Calculated properties

We ran HISS on Fe4ZnGa in C2/m and found that its electronic DOS in a window of about ±0.2 eV centered on the Fermi energy is 0.230 states/eV per atom, its spin polarization near the Fermi level is -2.92 % and its maximum local spin moment is 2.887 μB.

We ran DFT (PBEsol) on TaAuAl intermetallic in P4/nmm, No. 129 and found that its formation energy is -0.26 eV per atom.

We ran DFT (r2SCAN) on a (110)-oriented slab of ordered Zr<sub>0.5</sub>Ti<sub>0.5</sub>Pd (around 13 Å in thickness, indices relative to the ordered structure's axes, outermost Pd exchanged for Zn) and found that its magnetic moment per atom is 0.29 μ_B/atom.

We ran DFT (PBEsol) on Li2BeGeSe4 in I-4 and found that its calculated band gap is 1.83 eV.

When neutral C<sub>i</sub> in RuAl<sub>12</sub> intermetallic in Im-3, No. 204 (in the aluminum-rich limit, using a cell of 26 atoms) is calculated with hybrid DFT (HSE06) (remark: doubtful: it includes the strain energy of another functional's geometry), the E<sub>f</sub> is 2.00 eV.

When AuCu<sub>2</sub>Mg intermetallic in F222, No. 22 is calculated with hybrid DFT (HSE06), the calculated band gap is 0.00 eV.

When the (11-20) face of ScHfN<sub>2</sub> (scandium hafnium nitride) in R-3m, No. 166 (7.9 Å thick film) is calculated with DFT (r2SCAN), the electronic DOS in a window of about ±0.2 eV centered on the Fermi energy is 0.447 states/eV per atom.

When Ca<sub>4</sub>HfNb<sub>3</sub>N<sub>8</sub> (calcium hafnium niobium nitride) in R-3m, No. 166 is calculated with mBEEF, the electronic DOS in a window of about ±0.4 eV centered on the Fermi energy is 0.297 states/eV per atom.

We ran MS-B86bl on neutral Va<sub>O</sub> (site 5 of 5) in Al<sub>2</sub>Ge<sub>2</sub>O<sub>7</sub> in P2<sub>1</sub>/m, No. 11 (supercell size: 44 atoms, reference: pure elements) (remark: doubtful: it includes the strain energy of another functional's geometry) and found that its E<sub>f</sub> is 3.67 eV.

We ran DFT (PBEsol) on Sb substituting for Pt in NbPt2 in Immm (1 in 18) and found that its electronic DOS in a window of about ±0.4 eV centered on the Fermi energy is 0.520 states/eV per atom.

We ran rev-vdW-DF2 on a nanosheet of ZrSnSSe<sub>3</sub> in Pmn2<sub>1</sub>, No. 31 (number of layers: 1) and found that its electronic DOS in a window of about ±0.2 eV centered on the Fermi energy is 0.196 states/eV per atom.

We ran r2SCAN+SOC on trigonal LuH<sub>3</sub> and found that its formation energy is -0.69 eV per atom.